Simulation summary

Compound	Space group	System	Functional	Result
orthorhombic Co1 Cu3 Ni1	Imm2	-	SevenNet-l3i5 (machine-learned potential)	isotropic shear modulus μ (Hill approximation) 65.31 GPa; Young's modulus (Voigt–Reuss–Hill average) 176.6 GPa; polycrystalline Poisson's ratio ν (Hill average) 0.352; longitudinal wave velocity of the polycrystalline aggregate 5.631 km/s; transverse acoustic velocity vT in polycrystalline form 2.690 km/s; Debye temperature derived from elastic moduli 400.9 K
hexagonal Pd2 Si3	P6_3/mmc	-	PET-OMAD-S (machine-learned potential)	isotropic shear modulus μ (Hill approximation) 37.73 GPa; Young's modulus (Voigt–Reuss–Hill average) 104.2 GPa; elastic stiffness c11 185.8 GPa; elastic stiffness c12 135.7 GPa; elastic stiffness c13 109.2 GPa; elastic stiffness c33 245.6 GPa
hexagonal Ag3 Rh2 Sc3	P-62m	lattice parameters set to Sc3Co2Ag3 values	SevenNet-l3i5 (machine-learned potential)	isotropic shear modulus μ (Hill approximation) 30.35 GPa; Young's modulus (Voigt–Reuss–Hill average) 84.58 GPa; elastic stiffness c11 196.3 GPa; elastic stiffness c12 127.5 GPa; elastic stiffness c13 104.2 GPa; elastic stiffness c33 148.8 GPa
orthorhombic B1 In1 Ir2	Cmcm	-	PET-OMat-S (machine-learned potential)	isotropic shear modulus μ (Hill approximation) 39.79 GPa; Young's modulus (Voigt–Reuss–Hill average) 112.1 GPa; polycrystalline Poisson's ratio ν (Hill average) 0.409; longitudinal wave velocity of the polycrystalline aggregate 4.143 km/s; transverse acoustic velocity vT in polycrystalline form 1.626 km/s; Debye temperature derived from elastic moduli 227.3 K
trigonal Mg1 Pb3 Se6 Sn2	P3m1	-	r²SCAN	isotropic shear modulus μ (Hill approximation) 29.12 GPa; Young's modulus (Voigt–Reuss–Hill average) 74.13 GPa; elastic stiffness c11 87.15 GPa; elastic stiffness c12 33.94 GPa; elastic stiffness c13 40.61 GPa
monoclinic Cd2 Hg4 Se1 Te5	Cm	-	PET-MAD-S 1.6 (machine-learned potential)	isotropic shear modulus μ (Hill approximation) 11.64 GPa; Young's modulus (Voigt–Reuss–Hill average) 31.81 GPa; polycrystalline Poisson's ratio ν (Hill average) 0.366; longitudinal wave velocity of the polycrystalline aggregate 2.804 km/s; transverse acoustic velocity vT in polycrystalline form 1.288 km/s; Debye temperature derived from elastic moduli 132.8 K
tetragonal Ag1 O4 P1 Zn1	I-4	-	SevenNet-0 (machine-learned potential)	isotropic shear modulus μ (Hill approximation) 17.93 GPa; Young's modulus (Voigt–Reuss–Hill average) 48.15 GPa; elastic stiffness c11 84.14 GPa; elastic stiffness c12 55.42 GPa; elastic stiffness c13 39.45 GPa; elastic stiffness c33 50.94 GPa
orthorhombic Al1 O1	Imm2	lattice parameters set to GaO values	CHGNet 0.3.0 (machine-learned potential)	isotropic shear modulus μ (Hill approximation) 18.34 GPa; Young's modulus (Voigt–Reuss–Hill average) 51.22 GPa; polycrystalline Poisson's ratio ν (Hill average) 0.396; longitudinal wave velocity of the polycrystalline aggregate 6.893 km/s; transverse acoustic velocity vT in polycrystalline form 2.857 km/s; Debye temperature derived from elastic moduli 382.9 K